[PBEsol] HfV2N3 (hafnium vanadium nitride) (P-3m1): heat of formation = -1.40 eV/atom
[r²SCAN] PdTa2S4Se2, two-dimensional crystal (remark: doubtful: it includes the strain energy of another functional's geometry): heat of formation = -0.89 eV/atom
[PET-OMAD-S (machine-learned potential)] ZrNb intermetallic (R-3m): heat of formation = 0.23 eV/atom
[PBE] Y2GaIn2As (Amm2): heat of formation = -0.62 eV/atom
[PW91] HfTaMoSi6 (hafnium tantalum molybdenum silicide) (P2) (remark: doubtful: it includes the strain energy of another functional's geometry): heat of formation = -0.44 eV/atom
[rev-vdW-DF2] SnSc2Te4 (R-3m) (remark: doubtful: it includes the strain energy of another functional's geometry): heat of formation = -0.91 eV/atom
[PET-OMAD-S (machine-learned potential)] ordered Ta0.4Nb0.6C (R-3m): heat of formation = -0.66 eV/atom
[LDA] Au3InSn4 (P-3m1): heat of formation = -0.07 eV/atom
[LDA] WSnTe4 (tungsten tin telluride) (P-6m2) (remark: doubtful: it includes the strain energy of another functional's geometry): heat of formation = 0.05 eV/atom
[RPBE] Cd4Zn2S3Se3 (P3m1) (remark: doubtful: it includes the strain energy of another functional's geometry): heat of formation = -0.63 eV/atom
[PBEsol] KTlI2 (P-3m1): heat of formation = -1.17 eV/atom
[rSCAN] ordered PbSe0.2Te0.8 (C2/m) (remark: doubtful: it includes the strain energy of another functional's geometry): heat of formation = -0.53 eV/atom
[LDA] In3As2Sb (I-4m2): heat of formation = -0.16 eV/atom
[rSCAN] TaWB2 (tantalum tungsten boride) (R-3m) (remark: doubtful: it includes the strain energy of another functional's geometry): heat of formation = -0.47 eV/atom
[MACE-MPA-0 (machine-learned potential)] TiHf2NbSi4 (titanium hafnium niobium silicide) (Pmmm): heat of formation = -0.44 eV/atom
[SevenNet-l3i5 (machine-learned potential)] ζ′-Ag2Ga: heat of formation = -0.05 eV/atom
[PBE] LaMg2Ge2 (lanthanum magnesium germanide) (P-3m1): heat of formation = -0.49 eV/atom
[LDA] Y4As2Te3 (P-6m2): heat of formation = -0.97 eV/atom
[r²SCAN] Al2B3Sb5 (R3m): heat of formation = 0.27 eV/atom
[optB88-vdW] ordered PdSe1.5S0.5 (P2_1) (remark: doubtful: it includes the strain energy of another functional's geometry): heat of formation = -0.25 eV/atom
[PBE] LaGd3S6 (lanthanum gadolinium sulfide) (P3m1): heat of formation = -2.05 eV/atom
[PBEsol] HgIn2S4 (mercury indium sulfide) (Fd-3m): heat of formation = -0.51 eV/atom
[PBEsol] Ta3Se8 (tantalum selenide) (R-3): heat of formation = -0.38 eV/atom
[r²SCAN] Pb3Si3Sb8 (Pm) (remark: doubtful: it includes the strain energy of another functional's geometry): heat of formation = 0.22 eV/atom